{"compound": "SiBrCH3* → SiCH3* + Br* elementary reaction on Si-terminated ZrSi2 ((021) facet, axes c < a < b)", "method": "rev-vdW-DF2", "breaking Si-Br bond distance at the TS [Å]": 2.77, "magnitude of the TS imaginary frequency with the slab atoms held fixed [cm-1]": 78, "net charge on the adsorbate at the saddle point (Bader partitioning) [e]": -0.47, "change in forward activation energy on including zero-point energy [eV]": -0.01}
{"compound": "amorphous mixed oxide of indium, gallium and zinc in the atomic proportions 2:1:3", "system": "O atom (bonded to 2 In and 2 Zn; 2.78 Å from the defect) at an O vacancy holding one H (charge +1; as H on metal; the missing O was bonded to 2 In and 1 Ga; nearest metals In at 2.1 Å, In at 2.3 Å, Ga at 2.7 Å, Zn at 3.0 Å and Ga at 3.2 Å)", "method": "r2SCAN", "remark": "such values missed their lab check; a learned potential made the glass; includes a lasting rearrangement of the glass", "C_Q(¹⁷O) [MHz]": 3.29, "EFG asymmetry parameter η": 0.40}